clean Si(001)-2×1, band of the scissor of AsH2 bonded to Ge (one mode per cell) at the reacting site after the step AsH3(g) → AsH2* + H* (at neighbouring atoms of two dimers in one row (bare Ge and bare Ge)), 2.4 nm² cell by GGA-PBEsol (remark: not checked against measurements; the product may have lower forms) → IR intensity per cell from the dynamic dipole normal to the surface 0.0 km/mol
α-cristobalite SiO$_2$(101) surface with 4.9 single silanol groups per nm², band of the O-H stretch of hydrogen-bonded OH bonded to Si (the higher in wavenumber of 2 such; one mode per cell) at the reacting site after the step Hf-O-H* + SiCl4 → Hf-O-SiCl3* + HCl (earlier: HfCl4 binds at O-H and loses Cl as HCl, then H2O replaces the grafted group's Cl with OH, releasing HCl (three times)), 1.6 nm² cell by rev-vdW-DF2 (remark: not checked against measurements; the product may have lower forms) → IR intensity per cell from the dynamic dipole normal to the surface 240 km/mol